Calculated properties

| formula | space group | functional | remark | theoretical E_CBM − E_VBM over the mesh k-points only (may exceed the true Eg, taken as 0 if below 0.1 eV) [eV] |
|---|---|---|---|---|
| Ca5Ni2VO10 | I4/mmm | PBE+U | - | 0.00 |
| HfFe4As2 | P42/mnm | PBE | - | 0.00 |
| monoclinic Fe2 Ge2 K2 O7 | Cm, No. 8 | r2SCAN | - | 0.14 |
| orthorhombic Co1 Cs1 F6 Sc1 | Imma, No. 74 | r2SCAN | - | 1.84 |
| orthorhombic Ba2 Ca1 Mn3 O9 | Cmm2, No. 35 | r2SCAN | - | 0.00 |
| monoclinic As2 Co2 Cs2 O7 | Cm, No. 8 | PBE+U | - | 1.26 |
| tetragonal Al2 Gd1 Ge4 Rh4 | I4̄2m, No. 121 | PBE+U | - | 0.00 |
| cubic Al2 Eu5 Ru3 | I2₁3, No. 199 | PBE+U | - | 0.00 |
| orthorhombic Ca2 Ge3 Mn2 Si1 | Immm, No. 71 | PBE | - | 0.00 |
| rhombohedral Co6 Ge2 Ho2 Zn9 | R3̄m, No. 166 | PBE | 4f levels left out | 0.00 |
| orthorhombic Co1 F7 Tl1 Zr1 | Cmcm, No. 63 | PBE+U | - | 3.23 |
| monoclinic Co1 O6 Ti1 Y2 | P2₁/c, No. 14 | r2SCAN | - | 0.48 |